r²SCAN+U predicts that CuBe<sub>3</sub>AlO<sub>5</sub> (P3m1, no. 156) (temperature: 300, grain: 20) has a maximum directional κ<sub>L</sub> at 300 K from the r2SCAN+U phonon Boltzmann transport equation of 116.25 W/mK, an average lattice thermal conductivity of the isotopically pure crystal at 300 K (BTE, r2SCAN+U) of 91.53 W/mK, a Λ<sub>50</sub> (r2SCAN+U phonon BTE, 300 K) of 52.9 nm, a κ<sub>L</sub> along a at 300 K (BTE, r2SCAN+U) of 116.25 W/mK, a r2SCAN+U phonon thermal conductivity in the b direction at 300 K from the Boltzmann transport equation of 116.25 W/mK and a lattice thermal conductivity along the c axis at 300 K (BTE, r2SCAN+U) of 34.42 W/mK.
r²SCAN+U predicts that NiMn(BO<sub>3</sub>)<sub>2</sub> (R-3, no. 148) (temperature: 300) (remark: without scattering by spins) has a maximum directional κ<sub>L</sub> at 300 K from the r2SCAN+U phonon Boltzmann transport equation of 27.08 W/mK, an average lattice thermal conductivity of the isotopically pure crystal at 300 K (BTE, r2SCAN+U) of 25.03 W/mK, a κ<sub>L</sub> along a at 300 K (BTE, r2SCAN+U) of 27.08 W/mK, a r2SCAN+U phonon thermal conductivity in the b direction at 300 K from the Boltzmann transport equation of 27.08 W/mK and a lattice thermal conductivity along the c axis at 300 K (BTE, r2SCAN+U) of 19.22 W/mK.
r²SCAN+U+rVV10 gives Ni<sub>2</sub>SiO<sub>4</sub> spinel (temperature: 300) (remark: without scattering by spins) a maximum directional κ<sub>L</sub> at 300 K from the r2SCAN+U phonon Boltzmann transport equation of 30.89 W/mK, an average lattice thermal conductivity of the isotopically pure crystal at 300 K (BTE, r2SCAN+U) of 31.74 W/mK, a κ<sub>L</sub> along a at 300 K (BTE, r2SCAN+U) of 30.89 W/mK, a r2SCAN+U phonon thermal conductivity in the b direction at 300 K from the Boltzmann transport equation of 30.89 W/mK and a lattice thermal conductivity along the c axis at 300 K (BTE, r2SCAN+U) of 30.89 W/mK.
r²SCAN+U predicts that NiSi(BO3)2 (R-3) (temperature: 300) (remark: without scattering by spins) has a maximum directional κ<sub>L</sub> at 300 K from the r2SCAN+U phonon Boltzmann transport equation of 25.69 W/mK, an average lattice thermal conductivity of the isotopically pure crystal at 300 K (BTE, r2SCAN+U) of 23.99 W/mK, a κ<sub>L</sub> along a at 300 K (BTE, r2SCAN+U) of 25.69 W/mK, a r2SCAN+U phonon thermal conductivity in the b direction at 300 K from the Boltzmann transport equation of 25.69 W/mK and a lattice thermal conductivity along the c axis at 300 K (BTE, r2SCAN+U) of 18.73 W/mK.
r²SCAN+U gives Ba<sub>10</sub>AgAuV<sub>6</sub>O<sub>24</sub> (P-3, no. 147) (temperature: 300) a maximum directional κ<sub>L</sub> at 300 K from the r2SCAN+U phonon Boltzmann transport equation of 0.79 W/mK, an average lattice thermal conductivity of the isotopically pure crystal at 300 K (BTE, r2SCAN+U) of 0.67 W/mK, a r2SCAN+U BTE 4ph share of heat-carrying phonon scattering at T = 300 K of 13.8 %, a Λ<sub>50</sub> (r2SCAN+U phonon BTE, 300 K) of 12.4 nm, a κ<sub>L</sub> along a at 300 K (BTE, r2SCAN+U) of 0.61 W/mK and a r2SCAN+U phonon thermal conductivity in the b direction at 300 K from the Boltzmann transport equation of 0.61 W/mK.
r²SCAN+U gives CuPdO2 (I4122) (temperature: 300) (remark: without scattering by spins) a maximum directional κ<sub>L</sub> at 300 K from the r2SCAN+U phonon Boltzmann transport equation of 61.91 W/mK, an average lattice thermal conductivity of the isotopically pure crystal at 300 K (BTE, r2SCAN+U) of 64.62 W/mK, a κ<sub>L</sub> along a at 300 K (BTE, r2SCAN+U) of 61.91 W/mK, a r2SCAN+U phonon thermal conductivity in the b direction at 300 K from the Boltzmann transport equation of 61.91 W/mK and a lattice thermal conductivity along the c axis at 300 K (BTE, r2SCAN+U) of 58.29 W/mK.
r²SCAN+U predicts that Co3Mn7O11 (P21) (temperature: 300) (remark: without scattering by spins) has a maximum directional κ<sub>L</sub> at 300 K from the r2SCAN+U phonon Boltzmann transport equation of 2.87 W/mK, an average lattice thermal conductivity of the isotopically pure crystal at 300 K (BTE, r2SCAN+U) of 2.20 W/mK, a κ<sub>L</sub> along a at 300 K (BTE, r2SCAN+U) of 1.82 W/mK, a r2SCAN+U phonon thermal conductivity in the b direction at 300 K from the Boltzmann transport equation of 2.87 W/mK and a lattice thermal conductivity along the c axis at 300 K (BTE, r2SCAN+U) of 1.87 W/mK.
r²SCAN+U predicts that SmVO<sub>4</sub> (P2<sub>1</sub>/c, no. 14) (temperature: 300) has a maximum directional κ<sub>L</sub> at 300 K from the r2SCAN+U phonon Boltzmann transport equation of 2.57 W/mK, an average lattice thermal conductivity of the isotopically pure crystal at 300 K (BTE, r2SCAN+U) of 2.34 W/mK, a r2SCAN+U BTE 4ph share of heat-carrying phonon scattering at T = 300 K of 9.2 %, a Λ<sub>50</sub> (r2SCAN+U phonon BTE, 300 K) of 10.1 nm, a κ<sub>L</sub> along a at 300 K (BTE, r2SCAN+U) of 2.10 W/mK and a r2SCAN+U phonon thermal conductivity in the b direction at 300 K from the Boltzmann transport equation of 2.33 W/mK.
r²SCAN+U predicts that beta-NiB<sub>4</sub>O<sub>7</sub> (temperature: 300) (remark: without scattering by spins) has a maximum directional κ<sub>L</sub> at 300 K from the r2SCAN+U phonon Boltzmann transport equation of 38.88 W/mK, an average lattice thermal conductivity of the isotopically pure crystal at 300 K (BTE, r2SCAN+U) of 37.86 W/mK, a κ<sub>L</sub> along a at 300 K (BTE, r2SCAN+U) of 33.42 W/mK, a r2SCAN+U phonon thermal conductivity in the b direction at 300 K from the Boltzmann transport equation of 37.62 W/mK and a lattice thermal conductivity along the c axis at 300 K (BTE, r2SCAN+U) of 38.88 W/mK.
r²SCAN+U+rVV10 predicts that MgCo<sub>2</sub>O<sub>4</sub> (Fd-3m, no. 227) (temperature: 300) has a maximum directional κ<sub>L</sub> at 300 K from the r2SCAN+U phonon Boltzmann transport equation of 70.02 W/mK, an average lattice thermal conductivity of the isotopically pure crystal at 300 K (BTE, r2SCAN+U) of 70.93 W/mK, a r2SCAN+U BTE 4ph share of heat-carrying phonon scattering at T = 300 K of 2.0 %, a Λ<sub>50</sub> (r2SCAN+U phonon BTE, 300 K) of 232.6 nm, a κ<sub>L</sub> along a at 300 K (BTE, r2SCAN+U) of 70.02 W/mK and a r2SCAN+U phonon thermal conductivity in the b direction at 300 K from the Boltzmann transport equation of 70.02 W/mK.
r²SCAN+U predicts that TlCuO (I41/a) (temperature: 300) has a maximum directional κ<sub>L</sub> at 300 K from the r2SCAN+U phonon Boltzmann transport equation of 0.41 W/mK, an average lattice thermal conductivity of the isotopically pure crystal at 300 K (BTE, r2SCAN+U) of 0.38 W/mK, a r2SCAN+U BTE 4ph share of heat-carrying phonon scattering at T = 300 K of 30.8 %, a Λ<sub>50</sub> (r2SCAN+U phonon BTE, 300 K) of 2.0 nm, a κ<sub>L</sub> along a at 300 K (BTE, r2SCAN+U) of 0.37 W/mK and a r2SCAN+U phonon thermal conductivity in the b direction at 300 K from the Boltzmann transport equation of 0.37 W/mK.
r²SCAN+U gives FeCrO<sub>3</sub> (R3c, no. 161) (temperature: 300) (remark: without scattering by spins) a maximum directional κ<sub>L</sub> at 300 K from the r2SCAN+U phonon Boltzmann transport equation of 23.49 W/mK, an average lattice thermal conductivity of the isotopically pure crystal at 300 K (BTE, r2SCAN+U) of 22.11 W/mK, a κ<sub>L</sub> along a at 300 K (BTE, r2SCAN+U) of 21.25 W/mK, a r2SCAN+U phonon thermal conductivity in the b direction at 300 K from the Boltzmann transport equation of 21.25 W/mK and a lattice thermal conductivity along the c axis at 300 K (BTE, r2SCAN+U) of 23.49 W/mK.